crystal & space group & case & theory & remark & result \\
\hline
GeS & R3m & - & DFT (PBEsol) & without LO-TO splitting & highest-frequency Γ mode without LO–TO splitting 160 cm-1 \\
KLi2BN2 & I4/mmm & +0.5% biaxial strain in the (110) plane & DFT-LDA & - & out-of-plane strain normal to (110) -0.157 % \\